First-principles data

Calculations on NaTaN2 in R3, No. 146 (temperature: 1200) with PET-MAD corrected by r²SCAN, by heating in classical dynamics yield a temperature of its mean structure's first change of symmetry in dynamics under a potential corrected by DFT of 788 K.